Simulation summary

Within PBEsol, Sr2CuO2I [R-3m] is found to have a static dielectric constant of 8.1.
Within r²SCAN+rVV10, InZnAuBa [#160] is found to have a N(E) within ~0.2 eV of E_F of 0.730 states/eV per atom and an average v_F of 3.950 10⁵ m/s.
Within r2SCAN, Ga2SeTe2 [Cc] (-1% biaxial strain in the (010) plane) is found to have a lowest zone-center optical phonon frequency (negative if imaginary) of 42.06 cm⁻¹, an average electronic part of the relative permittivity of 8.061 and a directionally averaged long-wavelength refractive index of 2.839.
Within r2SCAN, PdBaSiGe2 [#107] (+3% (100) biaxial strain) is found to have a N(E) within ~0.2 eV of E_F of 0.367 states/eV per atom, a strain energy of 12.93 meV/atom and an average in-plane stress (tensile positive) of 3.056 GPa.
CdSc2O [R3m] was studied in r2SCAN, where its bulk resistivity at room temperature equals 57.7 μΩ-cm.
Within PET-MAD-S 1.6 (machine-learned potential), BaB2SiO6 [#148] is found to have a C44 of 32.72 GPa, a Poisson's ratio (Hill) of 0.308, a longitudinal acoustic velocity (polycrystalline average) of 6.888 km/s, a v_t (polycrystal) of 3.628 km/s and an elastic-constant Debye temperature T_D of 542.6 K.
Within PBEsol, In4GaP2Sb3 [R3m] (+1% biaxial strain in the (0001) plane) is found to have a strain energy of 1.926 meV/atom and an average in-plane stress (tensile positive) of 1.029 GPa.
GeBiTe2Se [#5] (-1% (001) biaxial strain) was studied in HSE06+D3(BJ), where its theoretical VBM–CBM gap equals 0.39 eV.
PdTa [#123] was studied in r2SCAN, where its volume per atom equals 16.0 Å^3/atom.
Within OFR2, ZnLi3 [I4/mmm] is found to have a N(E) within ~0.2 eV of E_F of 0.389 states/eV per atom and an average v_F of 8.323 10⁵ m/s.
Within r2SCAN, Mn2B [I4/mcm] (+2% biaxial strain in the (100) plane) is found to have a c of 4.152 Å, a density of 7.622 g cm⁻³, a mean nearest-neighbour distance of 2.123 Å, a distance from boron to the closest atom in its first coordination shell of 2.076 Å, a maximum first-shell B–neighbour separation r_max of 2.172 Å and a strain along the (100) plane normal of -1.509 %. As measured, unstrained Mn2B (CuAl2 type (C16), I4/mcm) has a = 5.15, c = 4.21 Å. As measured, unstrained Mn2B (tetragonal, I4/mcm) has a density of 7.18 g/cm³ (theoretical density from lattice).
Y4AsP2Se [P2/m] (+0.75% biaxial strain in the (001) plane) was studied in HSE06, where its volume per atom equals 23.6 Å^3/atom.
Co2FeAl [Fm-3m] (-2% biaxial strain in the (001) plane) was studied in SevenNet-0 (machine-learned potential), where its strain energy equals 4.179 meV/atom and its average in-plane stress (tensile positive) equals -2.787 GPa.
Bi3Pt2Fe2Zr4Sb [#5] was studied in PBEsol, where its bulk elastic modulus equals 136 GPa.
Within PBEsol, InPbSnI7 [#8] is found to have an elastic-constant Debye temperature T_D of 116.0 K.
Within PBEsol, Al10TiNb [#149] is found to have a bulk resistivity at room temperature of 64.9 μΩ-cm.
Within LDA, CoGe2 [Fm-3m] (on the lattice of CoSi2) is found to have a lowest zone-center optical phonon frequency (negative if imaginary) of 244.0 cm⁻¹.
Within r2SCAN, Ru2Mo [#194] is found to have a volume per atom of 14.2 Å^3/atom.
Ga3AlPd4Y2 [#38] was studied in optB86b-vdW (remark: doubtful: it includes the strain energy of another functional's geometry), where its formation enthalpy equals -0.80 eV atom⁻¹.
LaAg2Ca [#71] was studied in HSE06, where its N(E) within ~0.4 eV of E_F equals 0.635 states/eV per atom and its highest Γ-point phonon frequency of the simulation cell equals 167.0 cm⁻¹.
Within PET-MAD-S 1.6 (machine-learned potential), TaN [P-62m] (at 6 GPa) (remark: without LO-TO splitting) is found to have an ω_max(Γ) of 737 cm⁻¹.
BiAuNaCs [#40] was studied in r2SCAN (remark: doubtful), where its average electron effective mass equals 0.27 m₀.
Ga3InNP2As [#25] (-1.5% (001) biaxial strain) was studied in r2SCAN, where its theoretical VBM–CBM gap equals 0.17 eV.
BiAuK2 [#63] was studied in PBEsol, where its polycrystalline shear modulus in the Voigt-Reuss-Hill approximation equals 7.58 GPa, its E_Hill equals 19.76 GPa, its Poisson's ratio (Hill) equals 0.304, its longitudinal acoustic velocity (polycrystalline average) equals 2.142 km/s and its v_t (polycrystal) equals 1.138 km/s.